## Cd₃ZnSe₃Te (space group No. 6), Hg on the Zn site, substituted fraction x = 1/4
r2SCAN results
substitution energy: 1.03 eV

## Au₆In (space group No. 123), Ga on the In site, substituted fraction x = 1/4
HSE06 results
substitution energy: 0.21 eV